{"formula": "Hf(NEt2)4 adsorbed on amorphous SiO2 with 2.1 OSiMe3 and 2.1 OH per nm²", "case": "coverage 0.69 per nm², intact", "xc": "RPBE-D3//r²SCAN+rVV10", "remark": "not checked against measurements; one small patch, and a learned potential made the glass; the surface is metastable, as it has a lower form", "E_slab+ads − E_slab − E_ads,free [eV]": -0.93}